Simulation summary

At the PBEsol level, a P adatom on Zr(0001) shows a d_min(adatom–Zr) at the lowest-energy adsorption site of 2.51 angstrom, a vertical distance above the outermost atom of the clean surface, at the minimum-energy site of 1.49 angstrom and a Hirshfeld spin moment (absolute value) of the adsorbed atom at its global-minimum adsorption site of 0.00 Bohr magnetons.